When Cl on C's site next to Mg on Si's site in 4H-SiC in P63mc (4H polytype, charge -1, on the C site with 4 Si at 1.88 to 1.90 Å and the Si site with 4 C at 1.88 to 1.89 Å, atom: Cl with 3 Si at 2.20 to 2.60 Å and 1 Mg at 2.30 Å, part of the defect) is calculated with PBEsol ΔSCF on r2SCAN geometries (remark: such values missed their lab check, which had only other elements), the core-level Cl 2p binding-energy shift (relative to Cl on C's site at charge +3) is -2.04 eV.